When an unsupported 8-cation-layer (011) slab cleaved from ferroelectric o-Hf0.5Zr0.5O2 (Pca21) (polar axis c, Hf and Zr in alternate planes, with 3 H2O taken up on each face and 1 × (H⁺ taken off on the positive face and H⁺ added on the negative face) per 37 Å² cell) is calculated with r2SCAN+rVV10 (remark: not checked against measurements), the surface energy (mean of both faces, relative to the crystal and free H2O at 0 K) is -0.07 J/m2, the energy relative to the bulk monoclinic (P21/c) phase and free H2O at 0 K is 17.5 meV per cation and the energy of the crystal that it was cut from relative to the bulk monoclinic (P21/c) phase is 38.7 meV per cation. When a free-standing (-111) film of 5 cation layers cut from monoclinic (P21/c) ZrO2 (with 3 NH3 taken up on each face per 44 Å² cell) is calculated with one-shot HSE06 on r2SCAN+rVV10 orbitals and geometries (remark: not checked against measurements), the surface energy (mean of both faces, relative to the crystal and free NH3 at 0 K) is 0.28 J/m2, the energy relative to the bulk monoclinic (P21/c) phase and free NH3 at 0 K is 78.8 meV per cation and the energy change from the bare film (per NH3 taken up, negative if favorable) is -0.701 eV. We ran one-shot HSE06 on r2SCAN+rVV10 orbitals and geometries on a t-HfO2 (110) slab in vacuum (P42/nmc, 6 cation layers) (indexed on a 3.6 × 3.6 × 5.2 Å cell, in-plane lattice relaxed, with areas as cut, bare, held to its symmetry) (remark: not checked against measurements; keeps its phase only while its symmetry is held) and found that its surface energy (mean of both faces) is 1.78 J/m2 and its energy relative to the bulk monoclinic (P21/c) phase is 636.7 meV per cation.